First-principles data

1. In₈AlGaP₄Sb₆ (C2): hybrid DFT (HSE06) (remark: doubtful: it includes the strain energy of another functional's geometry) alloy formation enthalpy from the Imm2 parent compounds In₄AlP₂Sb₃ and In₄GaP₂Sb₃ 0.256 meV per atom
2. Rb₂TiBrCl₅ (I4mm): DFT (r2SCAN) (remark: doubtful) CBM effective mass 2.56 mₑ
3. TaCo₆Si₆ (P6/mmm): r2SCAN+rVV10 V/N 11.4 Å^3/atom
4. Ag₄Al₃ (Immm): DFT (LDA) D(E) averaged from about 0.2 eV below to about 0.2 eV above EF 0.290 states/eV per atom
5. TaVSi (Pnma), (001) surface, 11.8 Å film: hybrid DFT (HSE06) electron work function 4.33 eV
6. Pb2Cd2S3Te (Cm), (010) surface, 8.2 Å film: DFT (r2SCAN) mean nearest-neighbor separation 2.579 Å, film thickness (nucleus to nucleus) 7.760 Å, minimum nearest-neighbour distance 2.424 Å
7. PbTe(11-20) slab (P6₃/mmc), 9.0 Å film: DFT (LDA) valence band maximum below the vacuum level 4.61 eV; vs experiment: PbTe (Fm-3m): ionisation energy = 5 eV (sum of gap and electron affinity)
8. Mg₃MnSn₂Br₁₈ (P-1): hybrid DFT (HSE06) calculated energy gap 0.92 eV
9. TiRuRhZn (F-43m): DFT (PBEsol) enthalpy of formation -0.55 eV atom⁻¹
10. Bi₂O₂Te (I4/mmm), Mg-for-Bi substitution, 25% Mg: DFT (r2SCAN) lattice parameter along the a axis 3.887 Å, c-axis lattice parameter 13.39 Å, average nearest-neighbor distance at the 4-coordinate dopant site 2.045 Å, atomic volume change ΔΩ/Ω0 -0.583 %
11. CsPS₃ (Immm): DFT (r2SCAN) V/N 31.5 Å^3/atom
12. FeGa₂Se₄ (I-42m): DFT (PBEsol) lattice parameter along the a axis 5.416 Å, c-axis lattice parameter 11.11 Å, ρ_calc 5.208 g/cm³, mean nearest-neighbor separation 2.403 Å, mean bond length at the Ga site for 4-fold coordination 2.434 Å
13. CaTiSb₂(11-20) slab (R3m), 4.0 Å film: MGGAC calculated Eg (direct) 0.992 eV
14. Ag₄SiO₄(001) slab (P4₂/n), 7.0 Å film: DFT (PBEsol) γ_surf 0.64 J m⁻²
15. Ag₁₂InSn₃ (P4/mmm), neutral Ag vacancy (site 3 of 5), 32-atom cell: hybrid DFT (HSE06) D(E) averaged from about 0.4 eV below to about 0.4 eV above EF 0.294 states/eV per atom
16. Pb₂HgS₃(100) slab (C2/m), 12.0 Å film: hybrid DFT (HSE06) calculated energy gap 1.85 eV
17. FePt₅(110) slab (P4/mmm), 5.8 Å film: hybrid DFT (HSE06) (remark: doubtful: it includes the strain energy of another functional's geometry) γ_surf 2.04 J m⁻²
18. PtAu(100) slab (Cmmm), 8.3 Å film: vdW-DF3-opt1 (remark: doubtful: it includes the strain energy of another functional's geometry) γ_surf 2.18 J m⁻²
19. Ti₄TaN₄(100) slab (I4/m), 13.3 Å film: DFT (PBEsol) D(E) averaged from about 0.2 eV below to about 0.2 eV above EF 0.520 states/eV per atom
20. tetragonal zircon BiVO4 (I41/amd), Co substituting for V, 1 in 6: hybrid DFT (HSE06) (remark: doubtful) calculated widest DOS gap near the Fermi level EF 1.049 eV
21. SbS (Cm): rev-vdW-DF2 (remark: doubtful) D(E) averaged from about 0.4 eV below to about 0.4 eV above EF 0.149 states/eV per atom
22. perovskite YTiO₃ (Pnma), Ru-for-Ti substitution, 1 in 8: DFT (PBEsol) D(E) averaged from about 0.4 eV below to about 0.4 eV above EF 0.376 states/eV per atom, spin polarisation in the vicinity of the Fermi level 58.75 %, total spin moment per cell 5.974 Bohr magnetons, maximum site-projected spin moment 0.623 Bohr magnetons
23. Pt₄Pd₅Zn₄ (I4/m): hybrid DFT (HSE06) calculated energy gap 0.00 eV
24. TiCoGe(100) slab (Pnma), 12.3 Å film: r2SCAN+rVV10 γ_surf 2.52 J m⁻²